DFT results

Calculations on YBiCl$_6$ (space group P2$_1$/m) with r2SCAN+rVV10 yield a computed band gap of 3.43 eV.

Calculations on Lu2CdSnO6 (space group Cm) with r2SCANh yield a computed band gap of 3.47 eV.

With HSE06, we obtain for VO(PO$_4$) (space group P4/n) a computed band gap of 3.63 eV.

With HSEsol, we obtain for BaTe$_3$ (space group P$\bar{4}$2$_1$m) a computed band gap of 1.44 eV.

With HSE06, we obtain for ClF (space group P2$_1$/c) a computed band gap of 3.81 eV.

With HSE06, we obtain for KY(SO$_4$)$_2$ (space group C2) a computed band gap of 7.37 eV.

Calculations on Na$_5$Ag$_2$Cl$_7$ (space group R$\bar{3}$m) with HSE06 yield a computed band gap of 3.64 eV.

Calculations on TiPO$_3$F$_3$ (space group P$\bar{1}$) with r2SCAN+rVV10 yield a computed band gap of 3.32 eV.